First-principles data

* Nb4ZnAlC2 (space group P-6m2), N substituting for C, 1 in 8: r2SCAN meta-GGA lattice constant a 3.124 Å, c lattice constant 13.76 Å, average distance from the dopant site to its 6 nearest neighbors 2.173 Å, per-atom volume change ΔV/V_0 -0.382 %
* C2GaNb4P (space group P-6m2, no. 187): r2SCAN meta-GGA lattice constant a 3.240 Å, c lattice constant 12.40 Å
* Ge2HfO8Si (space group Pm, no. 6), silver at the silicon position (Ag_Si), site fraction 1/4: r2SCAN meta-GGA lattice constant a 4.478 Å, b 2.957 Å, c lattice constant 9.004 Å, average distance from the dopant site to its 6 nearest neighbors 2.063 Å, per-atom volume change ΔV/V_0 2.380 %
* AgRh2Sn4 (space group R-3m, no. 166), platinum at the rhodium position (Pt_Rh), site fraction 1/8: r2SCAN meta-GGA lattice constant a 4.294 Å, c lattice constant 28.04 Å, average distance from the dopant site to its 8 nearest neighbors 2.762 Å, per-atom volume change ΔV/V_0 0.592 %
* TaS2 (space group R-3m), Ge substituting for S (site 1 of 2), 25% Ge: r²SCAN+rVV10 lattice constant a 3.271 Å, c lattice constant 37.90 Å, average distance from the dopant site to its 3 nearest neighbors 2.806 Å, per-atom volume change ΔV/V_0 -0.780 %
* Cl4Cs2F2Se (space group I4/mmm, no. 139), sulfur at the chlorine position (S_Cl), site fraction 1/16: HSE06 hybrid DFT lattice constant a 7.280 Å, c lattice constant 10.51 Å, ⟨d_NN⟩ at the dopant site 2.223 Å, per-atom volume change ΔV/V_0 1.308 %
* Nb2PdTe6 (space group C2/m, no. 12): r²SCAN+D3(BJ) lattice constant a 13.66 Å, b 3.572 Å, c lattice constant 11.22 Å, crystal density 7.205 g cm⁻³, mean NN distance 2.715 Å, lattice angle β of the conventional cell 117.1 deg
* Cl2Cu2O5Te2 (space group P-4, no. 81), fluorine at the chlorine position (F_Cl), site fraction 1/8: r2SCAN meta-GGA (remark: not the ground state) lattice constant a 7.666 Å, c lattice constant 6.298 Å, ⟨d_NN⟩ at the dopant site 1.854 Å, per-atom volume change ΔV/V_0 -1.085 %